First-principles data

Sc₂AgSn intermetallic (P4/mmm); r²SCAN; closest Sc–Ag contact distance: 3.05 Å; closest Sc–Sn contact distance: 3.05 Å
C14S4F8 (P21/c); r²SCAN+rVV10; closest C–F contact distance: 1.33 Å; smallest carbon–carbon separation d_min: 1.34 Å; closest C–S contact distance: 1.75 Å